Calculated properties

C6H12CaO14P2 (space group P-1)
functional: r2SCAN+rVV10
stiffness coefficient c45: -4.5 GPa
stiffness coefficient c46: 0.5 GPa
stiffness coefficient c56: 2.2 GPa

ordered Ca4Sb0.5As2.5 (space group I-4, No. 82)
functional: r2SCAN+rVV10
stiffness coefficient c16: -7.9 GPa